At the ωB97M-V/SMD//B3LYP-D4 level, the first transition state in the aqueous cleavage of the Si-C bond of Si(OH)3-C≡CH (a cluster model of a low-k film, as made or after a plasma) by acid hydrolysis with H3O⁺ (3 further explicit waters, etchant at 1 mol/L, associative path; at this point: Si-O forms) shows a Wiberg bond order between the central Si and the leaving C of 0.74, an IAO charge on the central Si atom of 1.82 e, an IAO charge q(C) of the leaving atom of -0.49 e and a Wiberg index of the developing Si···O bond of 0.21.
According to r2SCAN on HSE06 geometries, N on O's site in rutile SnO2 (P42/mnm) (charge +1, spin 1, about Cs symmetry, nucleus: Sn with 6 O at 2.05 to 2.10 Å, 4.83 Å from the atom with the most spin) (remark: this charge is never the stable one; the isotropic part lacks core polarization) has an a_iso(¹¹⁹Sn) of 25.6 MHz and an A_dip(¹¹⁹Sn) (A∥ = A_iso + 2A_dip) of -0.46 MHz.
According to PBE0-D3(BJ)//ωB97X-D3(BJ), the gas-phase ion-pair dissociation e⁻ + TiCl₃(OAc) → TiCl₂(OAc)⁺ + Cl⁻ + e⁻ (remark: not checked against measurements) has a 0 K thermochemical threshold energy of 7.60 eV.
At the scalar-relativistic MP2 level, an isolated neutral Ne–Ni atom pair (lowest state found, referenced to the free atoms) (remark: not checked against measurements; less sure, as one determinant describes the pair poorly) shows an interatomic potential energy U(r) at r = 2 Å of 0.493 eV.
According to transition-state theory on rev-vdW-DF2//r2SCAN+rVV10, the reaction SiH3Me → SiH2Me* + H* (SiH3Me = methylsilane) on non-crystalline HfO₂ with 6.7 surface OH groups per square nanometer (supercell area 1.19 nm², p_gas = 10 Pa) (remark: this method missed its lab check on sticking probabilities; one patch of a glass that a learned potential made; with estimated vibrations) has a log10 of the rate constant from the adsorbed state in s⁻¹ at 250 °C of 2.7.
According to r2SCAN on r2SCAN+rVV10 geometries, a C atom (bonded to 2 H and 2 C; one of 2 alike) of intact adsorbed (benzene)(1,3-cyclohexadiene)ruthenium on clean RuAl(110) slab (adsorbate coverage of 1.00 per nm²) (remark: partly dissociated, with a bond stretched by over 18%; at best metastable, as a reacted form is lower) has a ground-state QTAIM charge of C of 0.07 e and a spread of the C 1s initial-state shifts across like atoms (highest minus lowest) of 0.08 eV.
According to optB88-vdW//rev-vdW-DF2, adsorbed CH₃C(CH₂)(CH₃)NH₂ on Ir(111) (remark: the same calculation in rev-vdW-DF2 missed its lab check) has a formation energy relative to CH₄(g), NH₃(g) and H₂(g) of 1.29 eV.
According to HSE06 ΔSCF on r2SCAN geometries, As on Si's site next to Ga on Si's site in α-quartz SiO2 (P3221) (charge 0, atom: As with 4 O at 1.65 to 1.70 Å, part of the defect) (remark: such values missed their lab check) has an As 3d core-level binding energy shift relative to substitutional As on the Si site in charge state +1 of -1.37 eV.
According to r2SCAN+rVV10, an orthorhombic (Pca2_1) Hf₀.₅Zr₀.₅O₂(001) ferroelectric capacitor with Ni(110) electrodes at zero bias (8-cation-plane slab with ordered cations, fcc Ni epitaxially strained to the slab, atomically abrupt contacts, no domain walls, zero of polarization at cubic fluorite) (remark: not checked against measurements) has an E⊥ in the film (normal to the film plane, negative if opposing P) of 3.3 MV/cm.
According to RPBE ΔSCF on r2SCAN+rVV10 geometries, a surface W atom (bonded to H and 10 W, and to C of the adsorbate; level with the adsorbate-free surface's top heavy atom; one of 2 alike) beside reacted ZnEt2 (split into C2H5Zn (on W) and C2H5 (on W)) on clean W(110) (adsorbate coverage of 0.88 per nm²) (remark: its lab check passed, but had no case like this; other products may be lower) has a W 4f7/2 binding energy (referenced to the Fermi level, calibrated to one measured line) of 31.24 eV and an EB(W 4f7/2) − EB(substrate W 4f7/2) of -0.16 eV.
At the ωB97M-V/SMD//B3LYP-D4 level, H₃PO₄-assisted hydrolysis of the Si–N bond in the silicon nitride cluster model SiH(OH)₂-NHSiH₃ in aqueous solution (3 added explicit waters, c(etchant) = 1 mol/L, along the associative path) (remark: this method missed its lab check) shows an electronic energy of the reactant complex relative to the isolated reactants of -46.5 kJ mol⁻¹, an electronic energy of the first saddle point (Si–O bond formation) measured from the separated reactants of -31.8 kJ mol⁻¹, an electronic energy of the first intermediate (adduct) relative to the separated reactants of -54.8 kJ mol⁻¹, an electronic energy change from the isolated reactants to transition state 2 (hydrogen transfer) of -54.6 kJ mol⁻¹, a ΔE_elec of INT2 (adduct) vs. separated reactants of -56.3 kJ mol⁻¹ and an electronic energy change from the separated reactants to transition state 3 (Si-N bond dissociation) of -49.7 kJ mol⁻¹.
According to PBEsol (partly with r2SCAN force constants) + T-matrix and Boltzmann transport, an O dopant on a N site in wurtzite aluminum nitride (q = +1, defect density 1×10²⁰ cm⁻³, without phonon-carrier scattering, orientational average) (remark: the same calculation in r2SCAN missed its lab check on dopants that give free carriers) has a κ_lat at 300 K with the defects modeled as pure mass disorder of 312 W/m·K.
According to r2SCAN with HSE06 band edges, the N interstitial in monoclinic zirconia (at the chemical-potential limit giving the lowest formation energy, Δμ(N) = -1.03 eV (elemental reference)) (remark: a lower state may be missing; not checked against measurements) has a midgap formation energy of 5.36 eV.
According to HSE06 on r2SCAN geometries, an In atom (bonded to 5 O and 1 H; to 5 O without the defect; 1.94 Å from the defect) at interstitial H (charge -1; as H on metal; nearest metals Zn at 1.7 Å, In at 1.9 Å, Ga at 2.9 Å, In at 3.1 Å and Ga at 3.5 Å) in amorphous InGaZnO₄ cooled from the melt at 270 K/ps (remark: such values missed their lab check, which had only other elements; a learned potential made the glass; usually not the lowest form at this charge; includes a lasting rearrangement of the glass) has a C_Q (e²qQ/h) of ¹¹⁵In of 121 MHz.
At the r2SCAN meta-GGA level, an In atom (bonded to 5 O; 3.38 Å from the defect) at an O vacancy (charge +2; the missing O was bonded to 3 In and 1 Zn; nearest metals Zn at 1.9 Å, In at 2.1 Å, In at 2.4 Å, In at 2.9 Å and In at 3.3 Å) in amorphous In-Zn oxide (In:Zn = 2:1) (remark: such values missed their lab check, which had only other elements; a learned potential made the glass; includes a lasting rearrangement of the glass) shows a C_Q (e²qQ/h) of ¹¹⁵In of -197 MHz and an electric field gradient asymmetry parameter of 0.06.
According to RPBE//r2SCAN+rVV10, the etch step (*N)2(*NH)Ge(NH2) + HF(g) → (*N)2(*NH)GeF + NH3(g) (HF replacing NH2; Ge in place of the reacting Si atom) on β-Si₃N₄(0001) with NH₂ and NH coverages of 6.0 and 6.0 nm⁻² (1.50 nm² surface cell) (remark: r2SCAN+rVV10 missed its lab check on barriers; a higher saddle may lie on the way; the saddle covers only a later part of the step; the saddle covers only part of the step) has an Ea,rev (from adsorbed products) of 1.47 eV.
According to HSE06-D3(BJ)//r2SCAN+rVV10, the reaction O-[C4H12NSi]* + MoF6 → O-MoF5* + [C4H12NSi]F at a full inhibitor layer of bis(dimethylamino)dimethylsilane (bound by SiMe2(NMe2)2 + H* → SiC4H12N* + C2H7N; 1.8 per nm²) on non-crystalline Al₂O₃ with 7.2 surface OH groups per square nanometer (1.11 nm² supercell) (remark: not checked against measurements; its electronic state is in doubt; one patch of a glass that a learned potential made; the slab has a lower form) has an E(adsorbed products) − E(separated reactants) of -1.28 eV.
According to ωB97X-D3(BJ), the gas-phase adduct of MoOF₄ with HCOOH preceding protonolysis to MoO(HCOO)F₃ and HF (singlet spin state) has a length of the Mo–F bond that is cleaved in the reaction of 1.90 Å, a Mo-F Mayer bond order (bond broken by the reaction) of 0.73, a length of the H–O bond that is cleaved in the reaction of 0.99 Å, a H-O Mayer bond order (bond broken by the reaction) of 0.91, a d(Mo–O) for the bond formed by the reaction of 2.37 Å and a MBO(Mo–O) for the bond formed during the reaction of 0.28.
According to ωB97M-V/SMD//B3LYP-D4, the aqueous cleavage of the Si-Si bond of SiH2(OH)-SiH2BH3⁻ (a cluster model of boron-doped silicon) by water (+3 explicit H2O, pure H2O, direct, no adduct) (remark: this method missed its lab check; the change with temperature is unreliable) has a Gibbs free energy of activation ΔG‡ at 80 °C for the greatest climb from the reactants or any previously reached minimum of 187.3 kJ mol⁻¹, a log10 of the reaction rate per bond in 1/s from the Eyring equation for pure water at 80 °C of -14.8, a Gibbs free energy of activation ΔG‡ at 160 °C for the greatest climb from the reactants or any previously reached minimum of 203.0 kJ mol⁻¹ and a log10 of the reaction rate per bond in 1/s from the Eyring equation for pure water at 160 °C of -11.5.
At the r2SCAN on r2SCAN+rVV10 geometries level, reacted XeF2 (split into Xe (with no bond to the surface) and 2 × F (on Cu)) on bare Cu(111) (coverage 1.14 per nm²) (remark: other products may be lower) shows a work function (WF) of the surface with the adsorbed species of 4.85 eV.
According to ωB97M-V//ωB97X-D3(BJ), dissociative ionization of gaseous PFBr₂ into PBr₂ + F⁺ + 2 e⁻ by electron impact (remark: not checked against measurements) has a 0 K thermochemical threshold energy of 22.37 eV.
At the r2SCAN molecular dynamics level, the recoil ejection of SiF2 from the surface of surface formed when 8.5 F atoms per nm² are added to clean Si(100) with p(2×2) dimer buckling (SiF₂ group with 2 Si–Si bonds to the solid and its Si at 1.49 Å below the outermost atom, launched as a whole along the outward normal, 1.18 nm² surface cell, T = 0 K) (remark: not checked against measurements; may be off, as the trajectory didn't conserve energy well) shows an outward translational energy of desorbed SiF₂ (estimated, 5.12 eV recoil) of 0.08 eV.
At the HSE06 hybrid DFT level, a Fe dopant on a Si site in sinoite (disilicon dinitride oxide) (charge +1, spin 3/2, about C1 symmetry, nucleus: N with 2 Si at 1.75 to 1.76 Å and 1 Fe at 1.79 Å, 1.79 Å from the atom with the most spin) (remark: the ground state is unsure) shows an a_iso(¹⁴N) of 4.37 MHz, a ¹⁴N dipolar HFCC A_dip (A∥ = A_iso + 2A_dip) of -4.70 MHz, a ¹⁴N NQCC of 2.46 MHz, an asymmetry parameter η of 0.72, a site spin magnetisation (Voronoi-cell integration) of -0.024 electrons and a s-projected spin magnetization within the atom's PAW sphere of 0.003 electrons.
At the LC-ωPBE-D3(BJ)/SMD//B3LYP-D4 level, the aqueous cleavage of the Si-C bond of Si(OH)F2-CH3 (a cluster model of a low-k organosilicate) by OH⁻ (3 further explicit waters, etchant at 1 mol/L, associative path) (remark: this method missed its lab check) shows a Gibbs free energy of activation ΔG‡ at 25 °C for the greatest climb from the reactants or any previously reached minimum of 157.2 kJ mol⁻¹ and a base-10 logarithm of the per-bond Eyring rate in s⁻¹ at 25 °C and an etchant concentration of 1 mol L⁻¹ of -14.8.